Computed values

| Formula | Case | Method | Remark | Result |
|---|---|---|---|---|
| indium-doped wurtzite AlN (50% of cation sites) | σ = 0, Al24In24N48 SQS (one configuration), lowest path found for P reversal of 48 f.u., no constraint on the path | GGA-PBEsol | not checked against measurements | ΔE_sw (switching barrier) 90.8 meV per formula unit |
| polar orthorhombic ZrO2 (space group Pca2₁) | (001) film, biaxial strain ε = -1%, uniform switching, oxygen passing through the cation planes via the Pbcm structure | r²SCAN+rVV10 | not checked against measurements | ΔE_sw (switching barrier) 128.7 meV per formula unit; spontaneous polarisation along c, taken as half the switched charge 65.4 μC cm⁻² |
| polar orthorhombic ZrO2 (space group 29) with cation-site Al at 6.25% and compensating O vacancies on 1.56% of the O sublattice | (111) film, ε_xx = ε_yy = 0%, single SQS cell (Zr30Al2O63), lowest unconstrained switching pathway found, 32 f.u. switched | r²SCAN+rVV10 | not checked against measurements | ΔE_sw (switching barrier) 23.1 meV per formula unit |
| polar orthorhombic (Pca21) Hf0.5Zr0.5O2 with La on 6.25% of the cation sites and compensating vacancies on 1.56% of the O sites | (111) film at -1% biaxial strain, one quasi-random Hf15Zr15La2O63 cell, uniform polarization reversal with oxygen crossing the cation planes, through Pbcm | DFT-LDA | not checked against measurements | ΔE_sw (switching barrier) 131.5 meV per formula unit; relative energy of the reversed state (initial state = 0, dopants not redistributed) 7.7 meV per formula unit; spontaneous polarisation along c, taken as half the switched charge 64.4 μC cm⁻² |
| polar orthorhombic (Pca2_1) HfO2, Ce on 12.5% of cation sites, dopants filling adjacent cation planes in turn, planes normal to the polar phase's c axis | Hf28Ce4O64 cell relaxed to zero stress, spatially uniform P reversal passing through the tetragonal configuration | DFT-LDA | not checked against measurements | ΔE_sw (switching barrier) 40.8 meV per formula unit; relative energy of the reversed state (initial state = 0, dopants not redistributed) 0.0 meV per formula unit; spontaneous polarisation along c, taken as half the switched charge 50.5 μC cm⁻² |
| strontium-doped wurtzite ZnO (25% of cation sites) | stress-free, one Zn36Sr12O48 SQS, homogeneous ferroelectric reversal along the path through the layered-hexagonal nonpolar reference | HSE06 on r²SCAN+rVV10 geometries | not checked against measurements | ΔE_sw (switching barrier) 149.5 meV per formula unit |
| polar orthorhombic HfO2 (space group 29) with cation-site Sb at 18.8% and compensating O vacancies on 4.69% of the O sublattice | cell relaxed to zero stress, single Hf26Sb6O61 SQS, all units switched together through Pbcm, oxygen penetrating the cation planes | HSE06 on r²SCAN+rVV10 geometries | not checked against measurements | ΔE_sw (switching barrier) 210.6 meV per formula unit |
| scandium-doped wurtzite AlN (41.7% of cation sites) | biaxially strained (-2%) (0001) film, single Al28Sc20N48 SQS, coherent polarization reversal through the layered hexagonal phase | HSE06 on r²SCAN+rVV10 geometries | not checked against measurements | ΔE_sw (switching barrier) 309.5 meV per formula unit |
| polar orthorhombic HfO2 (space group 29) with cation-site Dy at 12.5% and compensating O vacancies on 3.12% of the O sublattice | cell relaxed to zero stress, single Hf28Dy4O62 SQS, all units switched together through Pbcm, oxygen penetrating the cation planes | GGA-PBEsol | not checked against measurements | ΔE_sw (switching barrier) 175.9 meV per formula unit; relative energy of the reversed state (initial state = 0, dopants not redistributed) 21.9 meV per formula unit; spontaneous polarisation along c, taken as half the switched charge 69.5 μC cm⁻² |
| wurtzite ZnO with Mg on 50% of the cation sites, with the dopants filling adjacent basal planes in turn | stress-free, Zn24Mg24O48 cell, uniform polarization reversal through the layered hexagonal structure | r²SCAN+rVV10 | not checked against measurements | ΔE_sw (switching barrier) 33.0 meV per formula unit; relative energy of the reversed state (initial state = 0, dopants not redistributed) 0.0 meV per formula unit |
| wurtzite Al0.67Sc0.33N with B on 16.7% of the cation sites | (0001) film at -2% biaxial strain, one quasi-random Al24Sc16B8N48 cell, lowest unconstrained path found for polarization reversal in 48 formula units | GGA-PBEsol | not checked against measurements | ΔE_sw (switching barrier) 52.9 meV per formula unit |
| Pca2₁ Hf0.5Zr0.5O2 with 3.12% Al on cation sites and 1.56% F on anion sites | σ = 0, Zr16Hf15AlO63F SQS (one configuration), homogeneous P reversal through P4_2/nmc | HSE06 on r²SCAN+rVV10 geometries | not checked against measurements | ΔE_sw (switching barrier) 49.3 meV per formula unit |
| polar orthorhombic HfO2 (space group 29) with cation-site Ba at 3.12% and compensating O vacancies on 1.56% of the O sublattice | (111)-oriented film at -1% epitaxial strain, biaxial, one Hf31BaO63 special quasirandom structure, uniform switching through the Pbcm phase, oxygen ions passing through the cation planes | HSE06 on r²SCAN+rVV10 geometries | not checked against measurements | ΔE_sw (switching barrier) 173.7 meV per formula unit |
| polar orthorhombic (Pca21) HfO2 with Gd on 3.12% of the cation sites, Sc on 3.12% of the cation sites and compensating vacancies on 1.56% of the O sites | stress-free, one quasi-random Hf30GdScO63 cell, lowest unconstrained path found for polarization reversal in 32 formula units | r²SCAN+rVV10 | not checked against measurements | ΔE_sw (switching barrier) 48.5 meV per formula unit |
| polar orthorhombic HfO2 with Si substituting for 6.25% of the cations | (111) epitaxial film, biaxial strain of -1%, alloy modelled by one Hf30Si2O64 SQS, spatially uniform switching where the spacer layers turn polar and the polar layers turn into spacers | HSE06 on r²SCAN+rVV10 geometries | not checked against measurements; may be too low, as this method's own top may lie elsewhere; another path to the same state is lower | ΔE_sw (switching barrier) 13.3 meV per formula unit |
| lithium- and vanadium-codoped wurtzite AlN, with 4.17% and 4.17% of cation sites occupied, respectively | σ = 0, Al44Li2V2N48 SQS (one configuration), lowest path found for P reversal of 48 f.u., no constraint on the path | r²SCAN | not checked against measurements | ΔE_sw (switching barrier) 79.1 meV per formula unit |